Simulation summary

formula, symmetry, case, method, remark, result
C₈H₁₈Cu₃N₁₂O₆S₂, P1̄, "(101̄) surface plane, N-terminated, with CuHO beneath", r2SCAN+rVV10, -, m_loc of the uppermost Cu sites 0.53 Bohr magnetons
Dy₂CoS₂O₁₄Te₂, P1̄, "(010) surface plane, O-terminated, with O and OTe beneath", r2SCAN+U, 4f moments left out, m_loc of the uppermost Co sites 2.61 Bohr magnetons
IrMgAsO₆, P3̄1c, "(101̄2) surface plane, terminated by 2 O, with O beneath", r²SCAN, -, m_loc of the uppermost Ir sites 0.65 Bohr magnetons
ZnEuGe, P6₃/mmc, "(101̄0) surface plane, terminated by half a plane of Eu, with ZnGe beneath", r²SCAN, -, m_loc of the uppermost Eu sites 6.84 Bohr magnetons
MnKAs, P4/nmm, "(001) surface plane, K-terminated, with As beneath", r2SCAN+rVV10, "The ionisation energy lies outside the usual range, so it may be wrong", m_loc of the uppermost Mn sites 4.05 Bohr magnetons
CuAuF4, P-1, "(001) surface, ending in Au over F", r²SCAN, -, m_loc of the uppermost Au sites 0.54 Bohr magnetons; m_loc of the uppermost Cu sites 0.72 Bohr magnetons
CeNiGa2, Cmmm, "(131) surface, ending in Ni over Ga", r²SCAN, -, m_loc of the uppermost Ce sites 1.01 Bohr magnetons
fcc RhH, -, "(110) surface plane, RhH-terminated, with RhH beneath", r²SCAN, -, m_loc of the uppermost Rh sites 0.57 Bohr magnetons